## trigonal ScInO3 in P3m1, 1 + 1 superlattice
DFT (PBE) results
remark: doubtful: it includes the strain energy of another functional's geometry
E_f: -2.4 eV per atom